Simulation summary

Lu₂Hf₄Ga₃N₃ (Cmcm), partner: Cu(111) by r2SCAN+rVV10 -> DFT (r2SCAN+rVV10) work of adhesion to the copper (111) surface 4.05 J/m2, ratio of work of adhesion to work of cohesion for the interface with Cu(111) (DFT, r2SCAN+rVV10) 1.09
Tb₃Zn₂Ga (P3̄m1) by r2SCAN+rVV10 -> DFT (r2SCAN+rVV10) work of adhesion to the copper (111) surface 2.91 J/m2, ratio of work of adhesion to work of cohesion for the interface with Cu(111) (DFT, r2SCAN+rVV10) 0.78
CoNi₇Si₈ (P1̄) by r2SCAN+rVV10 -> DFT (r2SCAN+rVV10) work of adhesion to the copper (111) surface 3.27 J/m2, Cu(111) interface energy σ_int from r2SCAN+rVV10 0.91 J/m2, ratio of work of adhesion to work of cohesion for the interface with Cu(111) (DFT, r2SCAN+rVV10) 0.88
Ta₈CoSi₃ (P422), partner: Cu(111) by r2SCAN+rVV10 -> DFT (r2SCAN+rVV10) work of adhesion to the copper (111) surface 4.58 J/m2, ratio of work of adhesion to work of cohesion for the interface with Cu(111) (DFT, r2SCAN+rVV10) 1.23
Ta₆C₂N (P3̄1m), partner: Cu(111) by r2SCAN+rVV10 -> DFT (r2SCAN+rVV10) work of adhesion to the copper (111) surface 4.56 J/m2